First-principles data

Formula; System; Functional; Remark; Minimum Mn-Cu distance between adsorbate Mn and surface Cu [Å]
bis(N,N'-diisopropylacetamidinato)manganese adsorbed on bare Cu(111); molecularly adsorbed at 0.67 per nm²; vdW-DF2; partly dissociated, with a bond stretched by over 18%; 2.76